Calculated properties

A substitutional Pd dopant (Pd_{C}) in cubic diamond (carbon) (charge -1, spin 3/2, about Td symmetry, nucleus: C with 4 C at 1.49 to 1.56 Å, 2.58 Å from the atom with the most spin, mean of 12 alike) was studied in r2SCAN on HSE06 geometries (remark: in a test radical the isotropic part was over 25% off the all-electron value), where its A_iso(¹³C) equals -3.49 MHz and its ¹³C anisotropic hyperfine parameter b (A∥ = a + 2b) equals 0.50 MHz.
A complex of a P dopant on a C site and a Ti dopant on a Si site (P_{C}–Ti_{Si}) in 4H-silicon carbide (4H polytype, charge 0, spin 1/2, on the quasi-cubic site of C and the quasi-cubic site of Si, about Cs symmetry, nucleus: C with 3 Si at 1.83 to 1.86 Å and 1 Ti at 1.97 Å, 1.97 Å from the atom with the most spin) was studied in DFT-HSE06 (remark: not fully relaxed), where its A_iso(¹³C) equals -9.13 MHz, its ¹³C anisotropic hyperfine parameter b (A∥ = a + 2b) equals 0.79 MHz, its N↑ − N↓ in the atom's Voronoi cell equals -0.009 electrons, its Ns↑ − Ns↓ in the atom's PAW sphere equals -0.002 electrons and its site-projected net spin of p character (PAW sphere) equals -0.014 electrons.